Computed values

Crystal & System & Functional & Remark & Energy relative to the polar Pca21 film [meV per formula unit] \\
\hline
P21/c monoclinic phase of ZrO2 with Ti dopants occupying 12.5% of cation sites & in-plane lattice fixed to the polar phase's (111) plane at -2% biaxial strain, most stable orientation of this phase, one Zr28Ti4O64 special quasirandom structure & DFT (PBEsol) & not checked against measurements; the monoclinic phase is strongly distorted & -13.9 \\